Computed values

With PBEsol ΔSCF on r2SCAN+rVV10 geometries, we obtain for a C atom (in C2H6Al; bonded to 3 H and Al; one of 2 alike) of the adsorbed product of the step O-H* + AlMe3 → O-AlMe2* + CH4 on OH/H2O-terminated GaN(0001) (3:1, one adsorbate on each top Ga atom) (surface coverage 0.95 nm⁻²) (remark: not checked against measurements; the slab has an unscreened polarization field; the surface is metastable, as it has a lower form; the product may have lower forms) a C 1s photoelectron binding-energy shift ΔE_b, taking C bonded to 3 H and Al in gaseous (CH3)3Al as zero of -1.57 eV.

Calculations on a C atom (bonded to H and 2 C) of intact adsorbed Ir(acac)3 on bare Ir(111) slab (surface coverage 0.63 nm⁻²) with PBEsol ΔSCF on r2SCAN+rVV10 geometries (remark: not checked against measurements; a charge-transfer final state, so the main line may lie higher) yield a core-level C 1s binding-energy shift (relative to C bonded to H and 2 C in gaseous Ir(acac)3, after adding the adsorbate-free surface's work function) of 0.72 eV.